First-principles data

Crystal & Case & Method & Remark & log₁₀ of the Arrhenius prefactor for the surface reaction starting from the adsorbed state, in s⁻¹, at 250 °C & log10 of the rate constant from the adsorbed state in s⁻¹ at 250 °C \\
\hline
bare W(110) & reaction MoO2Cl2 → MoCl* + O* + O* + Cl* (in which further bonds part too), 1.13 nm² cell, gas at 10 Pa & transition-state theory on r2SCAN+rVV10 & this method missed its lab check on sticking probabilities; a higher saddle may lie on the way; a lower path may exist; other bonds change too; the adsorbed molecule has a nearly broken bond; with estimated vibrations & 12.9 & 11.1 \\
clean TiN(100) surface & reaction Ru(EtCp)(dmpd) → Ru(EtCp)* + dmpd* (Ru(EtCp)(dmpd) = (2,4-dimethylpentadienyl)(ethylcyclopentadienyl)ruthenium) at a full inhibitor layer of ethanol (bound by EtOH → C2H5O* + ½ H2; 6.7 per nm²), surface cell area 1.78 nm², p = 10 Pa & transition-state theory on r2SCAN+rVV10 & not checked against measurements; a surface atom is drawn up, over an unknown barrier; from a constrained structure, not a true saddle; with estimated vibrations & 13.6 & -55.0 \\
clean Ru(0001) surface & reaction [C2H3O2]* + Ru(dmpd)2 → dmpd* + [C2H3O2]Ru(dmpd)* (Ru(dmpd)2 = bis(2,4-dimethylpentadienyl)ruthenium) at a full inhibitor layer of acetic acid (bound by AcOH → C2H3O2* + ½ H2; 7.6 per nm²), less one molecule per cell,, surface cell area 1.57 nm², p = 10 Pa & transition-state theory on r2SCAN+rVV10 & not checked against measurements; from a constrained structure, not a true saddle; with estimated vibrations & 12.3 & -36.8 \\
amorphous SiO$_2$ surface with an OH density of 4.1 nm⁻² & reaction O-[C2H6ClSi]* + HfCl4 → O-HfCl3* + [C2H6ClSi]Cl at a full inhibitor layer of dichlorodimethylsilane (bound by SiMe2Cl2 + H* → SiC2H6Cl* + HCl; 2.8 per nm²), surface cell area 1.45 nm², p = 10 Pa & transition-state theory on r2SCAN+rVV10 & not checked against measurements; one patch of a glass that a learned potential made; the slab has a lower form; with estimated vibrations & 13.1 & -5.8 \\
a-Si$_3$N$_4$ with 4.3 NH$_2$/nm² and 4.3 NH/nm² & reaction [C2H3O2]* + Ru(EtCp)2 → EtCp* + [C2H3O2]Ru(EtCp) (Ru(EtCp)2 = bis(ethylcyclopentadienyl)ruthenium) at a full inhibitor layer of acetic acid (bound by AcOH + NH2* → C2H3O2* + NH3; 4.3 per nm²), less one molecule per cell,, surface cell area 1.16 nm², p = 10 Pa & transition-state theory on r2SCAN+rVV10 & not checked against measurements; from a constrained structure, not a true saddle; its edge-sharing tetrahedra may be unusually reactive; one patch of a glass that a learned potential made; the slab has a lower form; with estimated vibrations & 12.9 & -37.8 \\